First-principles data

Crystal, Space group, Method, Result
hexagonal ordered Zr0.5Ti0.5B2, P6/mmm, r2SCAN meta-GGA, unscreened plasma frequency 4.08 eV; root mean square (RMS) electron velocity on the Fermi surface 7.44 ×10⁵ m/s; ρλ 23.1 ×10⁻¹⁶ Ω m²; smallest principal plasma frequency 3.77 eV; maximum Drude plasma frequency 4.23 eV; ρλ product along the best axis 21.0 ×10⁻¹⁶ Ω m²
orthorhombic Sr3Zn2Ge3 (strontium zinc germanide), Cmcm, r2SCAN meta-GGA, unscreened plasma frequency 0.96 eV; root mean square (RMS) electron velocity on the Fermi surface 4.49 ×10⁵ m/s; ρλ 276 ×10⁻¹⁶ Ω m²; smallest principal plasma frequency 0.60 eV; maximum Drude plasma frequency 1.35 eV; ρλ product along the best axis 155 ×10⁻¹⁶ Ω m²
YV2B6, P6/mmm, r2SCAN meta-GGA, unscreened plasma frequency 3.48 eV; root mean square (RMS) electron velocity on the Fermi surface 3.91 ×10⁵ m/s; ρλ 16.9 ×10⁻¹⁶ Ω m²; smallest principal plasma frequency 3.34 eV; maximum Drude plasma frequency 3.75 eV; ρλ product along the best axis 14.4 ×10⁻¹⁶ Ω m²
Nb2CoB2, Cmmm, r2SCAN meta-GGA, unscreened plasma frequency 3.77 eV; root mean square (RMS) electron velocity on the Fermi surface 4.50 ×10⁵ m/s; ρλ 16.7 ×10⁻¹⁶ Ω m²; smallest principal plasma frequency 3.31 eV; maximum Drude plasma frequency 4.21 eV; ρλ product along the best axis 14.1 ×10⁻¹⁶ Ω m²
orthorhombic Ni2PtGe (nickel platinum germanide), Cmcm, r2SCAN meta-GGA, unscreened plasma frequency 4.55 eV; root mean square (RMS) electron velocity on the Fermi surface 4.18 ×10⁵ m/s; ρλ 10.3 ×10⁻¹⁶ Ω m²; smallest principal plasma frequency 4.32 eV; maximum Drude plasma frequency 4.81 eV; ρλ product along the best axis 9.13 ×10⁻¹⁶ Ω m²
orthorhombic ScCoSn intermetallic, Cmcm, r2SCAN meta-GGA, unscreened plasma frequency 2.87 eV; root mean square (RMS) electron velocity on the Fermi surface 3.09 ×10⁵ m/s; ρλ 21.2 ×10⁻¹⁶ Ω m²; smallest principal plasma frequency 1.52 eV; maximum Drude plasma frequency 3.51 eV; ρλ product along the best axis 14.3 ×10⁻¹⁶ Ω m²
tetragonal Mg5NiAg4 intermetallic, P4/mmm, r2SCAN meta-GGA, unscreened plasma frequency 7.36 eV; root mean square (RMS) electron velocity on the Fermi surface 10.3 ×10⁵ m/s; ρλ 9.76 ×10⁻¹⁶ Ω m²; smallest principal plasma frequency 6.98 eV; maximum Drude plasma frequency 7.55 eV; ρλ product along the best axis 9.12 ×10⁻¹⁶ Ω m²
FeB-type AgYb, -, r2SCAN meta-GGA, unscreened plasma frequency 3.56 eV; root mean square (RMS) electron velocity on the Fermi surface 4.01 ×10⁵ m/s; ρλ 16.4 ×10⁻¹⁶ Ω m²; smallest principal plasma frequency 3.11 eV; maximum Drude plasma frequency 4.03 eV; ρλ product along the best axis 12.6 ×10⁻¹⁶ Ω m²
tetragonal ordered LiMg0.5Zn0.5PdGa, P-4m2, r2SCAN meta-GGA, unscreened plasma frequency 7.47 eV; root mean square (RMS) electron velocity on the Fermi surface 10.5 ×10⁵ m/s; ρλ 9.48 ×10⁻¹⁶ Ω m²; smallest principal plasma frequency 6.93 eV; maximum Drude plasma frequency 7.73 eV; ρλ product along the best axis 8.88 ×10⁻¹⁶ Ω m²
tetragonal LiZr2Cd5 intermetallic, I4/mmm, r2SCAN meta-GGA, unscreened plasma frequency 4.29 eV; root mean square (RMS) electron velocity on the Fermi surface 5.31 ×10⁵ m/s; ρλ 15.8 ×10⁻¹⁶ Ω m²; smallest principal plasma frequency 3.22 eV; maximum Drude plasma frequency 4.73 eV; ρλ product along the best axis 13.1 ×10⁻¹⁶ Ω m²
monoclinic Tl3Bi2CrTe6 (thallium bismuth chromium telluride), C2/m, r²SCAN+rVV10, unscreened plasma frequency 0.32 eV; root mean square (RMS) electron velocity on the Fermi surface 2.23 ×10⁵ m/s; smallest principal plasma frequency 0.28 eV; maximum Drude plasma frequency 0.34 eV; ρλ product along the best axis 983 ×10⁻¹⁶ Ω m²; spin polarization of the current 51 %
monoclinic As2Te5, C2/m, r²SCAN+rVV10, unscreened plasma frequency 0.74 eV; root mean square (RMS) electron velocity on the Fermi surface 3.83 ×10⁵ m/s; ρλ 373 ×10⁻¹⁶ Ω m²; smallest principal plasma frequency 0.39 eV; maximum Drude plasma frequency 0.96 eV; ρλ product along the best axis 240 ×10⁻¹⁶ Ω m²
monoclinic La8PtIn2 intermetallic, C2/m, r2SCAN meta-GGA, unscreened plasma frequency 2.14 eV; root mean square (RMS) electron velocity on the Fermi surface 2.52 ×10⁵ m/s; ρλ 28.8 ×10⁻¹⁶ Ω m²; smallest principal plasma frequency 1.74 eV; maximum Drude plasma frequency 2.35 eV; ρλ product along the best axis 24.7 ×10⁻¹⁶ Ω m²
orthorhombic HfNb5 intermetallic, Cmmm, r2SCAN meta-GGA, unscreened plasma frequency 6.21 eV; root mean square (RMS) electron velocity on the Fermi surface 4.26 ×10⁵ m/s; ρλ 5.87 ×10⁻¹⁶ Ω m²; smallest principal plasma frequency 5.15 eV; maximum Drude plasma frequency 6.75 eV; ρλ product along the best axis 4.93 ×10⁻¹⁶ Ω m²
hexagonal ErIr3B2 (erbium iridium boride), P6/mmm, r2SCAN meta-GGA, unscreened plasma frequency 4.40 eV; root mean square (RMS) electron velocity on the Fermi surface 5.78 ×10⁵ m/s; ρλ 15.7 ×10⁻¹⁶ Ω m²; smallest principal plasma frequency 3.31 eV; maximum Drude plasma frequency 6.01 eV; ρλ product along the best axis 8.86 ×10⁻¹⁶ Ω m²
cubic YMgCu2 intermetallic, Fm-3m, r2SCAN meta-GGA, unscreened plasma frequency 5.66 eV; root mean square (RMS) electron velocity on the Fermi surface 5.60 ×10⁵ m/s; ρλ 9.31 ×10⁻¹⁶ Ω m²